First-principles data

Formula	Space group	Case	Method	Result
Ga2InN3 (gallium indium nitride)	P3m1	Mg(In), substituted fraction x = 1/4	DFT (PBEsol)	ΔE_sub -0.59 eV
TeO3	C2/m	-	PBE+D3(BJ)	⟨ε∞⟩ 3.702; direction-averaged n(0) 1.924